Simulation summary

1. C5A3 (pentacalcium trialuminate): r2SCAN meta-GGA magnetic moment per atom 0.0 μ_B/atom
2. BaSrSiS₄ in P2₁/m: r²SCAN+rVV10 magnetic moment per atom 0.0 μ_B/atom
3. Mg2GeSiN4 in Pc: r²SCAN+rVV10 magnetic moment per atom 0.0 μ_B/atom
4. MnAl₅ in R3̄c: r2SCAN meta-GGA magnetic moment per atom 0.0 μ_B/atom
5. Fe₃GaGe₂ in P6/mmm: r2SCAN meta-GGA magnetic moment per atom 0.0 μ_B/atom
6. P₂Te₃ in C2/m: r²SCAN+rVV10 magnetic moment per atom 0.0 μ_B/atom
7. LiSr₃RuO₆ in R3̄c: r2SCAN meta-GGA magnetic moment per atom 0.0 μ_B/atom
8. TlSe-type In₀.₅Ga₀.₅Te: r2SCAN meta-GGA magnetic moment per atom 0.0 μ_B/atom
9. Hf2Ti3Ge4 in P21/c: r2SCAN meta-GGA magnetic moment per atom 0.0 μ_B/atom
10. NdMg₂RuO₆ in Pc: r2SCAN meta-GGA (remark: 4f moments left out) magnetic moment per atom 0.0 μ_B/atom
11. Ba₂P₇Br in P2₁/m: r2SCAN meta-GGA magnetic moment per atom 0.0 μ_B/atom
12. BaAl(BO₃)F₂ (BABF) in P6₃/m: r2SCAN meta-GGA magnetic moment per atom 0.0 μ_B/atom
13. BaCoTeO₆ in P312: HSE06 hybrid DFT (remark: the magnetic order is undecided) magnetic moment per atom 0.0 μ_B/atom
14. Na6Ti2O7 in P2/c: r2SCAN meta-GGA magnetic moment per atom 0.0 μ_B/atom
15. BaGaGe in P6₃/mmc: r2SCAN meta-GGA magnetic moment per atom 0.0 μ_B/atom
16. ThAl3 in P63/mmc: r2SCAN meta-GGA magnetic moment per atom 0.0 μ_B/atom
17. Ti₅TaOs₄ in R3̄m: r2SCAN meta-GGA magnetic moment per atom 0.0 μ_B/atom
18. Cu₂CdSnTeSe₃ in Cm: HSEsol magnetic moment per atom 0.0 μ_B/atom
19. MgNi₂O₄ in I4₁/amd: r2SCAN meta-GGA magnetic moment per atom 0.3 μ_B/atom
20. Rb2KSbBr6 in Fm-3m: r2SCAN meta-GGA magnetic moment per atom 0.0 μ_B/atom
21. K₂SiN₂ in I4̄2d: r2SCAN meta-GGA magnetic moment per atom 0.0 μ_B/atom
22. NaSbTeO6 in Imma: r2SCAN meta-GGA magnetic moment per atom 0.0 μ_B/atom
23. Ga₂Si₂O₇ in P1̄: r2SCAN meta-GGA magnetic moment per atom 0.0 μ_B/atom
24. Ti2ZnGe3 in Amm2: r2SCAN meta-GGA magnetic moment per atom 0.0 μ_B/atom